Calculated properties

Cd2SnBr6 [C2/m]
functional: revPBE0
calculated largest spacing between adjacent energy levels near the Fermi level: 3.895 eV
calculated HOMO-LUMO gap: 3.895 eV

Fe<sub>4</sub>PtNi, thin film exposing the (110) face, ≈8-Å-thick layer with the outermost Fe substituted by Ru, indices in the ordered crystal's lattice basis
functional: HSE06
remark: doubtful
work function: 5.13 eV

InGaAl4Sb6 [P1]
functional: LDA
calculated largest spacing between adjacent energy levels near the Fermi level: 0.438 eV
calculated HOMO-LUMO gap: 0.438 eV

Fr2AgF6 [Fm-3m], Hg substituting for Ag, 1 in 4
functional: HSE06
remark: doubtful: a missing or small moment may come from starting with too little spin, or none
electronic DOS in a window of about ±0.4 eV centered on the Fermi energy: 0.447 states/eV per atom

VPt<sub>3</sub>Te<sub>8</sub> [P-3m1], platinum-site hafnium (site 2 of 2), substituted fraction x = 1/9
functional: PET-OMat-S (machine-learned potential)
remark: doubtful: it includes the strain energy of another functional's geometry
substitutional energy: -0.07 eV

Pd2SeS3 [Pc]
functional: r2SCAN
remark: doubtful: it includes the strain energy of another functional's geometry
enthalpy of formation: -0.35 eV per atom

CaRuP [P4/nmm]
functional: r2SCAN
electronic DOS in a window of about ±0.2 eV centered on the Fermi energy: 0.629 states/eV per atom

SnPt<sub>3</sub>S<sub>2</sub>Se<sub>6</sub>, freestanding sheet
functional: HSEsol+SOC
calculated largest spacing between adjacent energy levels near the Fermi level: 1.675 eV
calculated HOMO-LUMO gap: 1.675 eV

Hf<sub>4</sub>InGaC<sub>2</sub> [C2/m]
functional: r2SCAN
enthalpy of formation: -0.87 eV per atom

Ba<sub>4</sub>Sr<sub>2</sub>Ca<sub>3</sub>(010) surface [C2/m], 7.0 Å thick film
functional: HSE06
calculated bandgap energy: 0.00 eV

Magnéli phase Ti<sub>6</sub>O<sub>11</sub> [P-1], oxygen-site sulfur (site 3 of 11), substituted fraction x = 1/22
functional: r2SCAN
electronic DOS in a window of about ±0.4 eV centered on the Fermi energy: 0.326 states/eV per atom
near-E<sub>F</sub> spin polarization: 55.10 %
net spin magnetic moment per cell: 4 μ_B
largest local spin magnetic moment μ<sub>spin</sub>: 0.466 μ_B

CuAuInAlTe<sub>4</sub> [I-4]
functional: HSE06
cell volume per atom: 30.3 Å^3/atom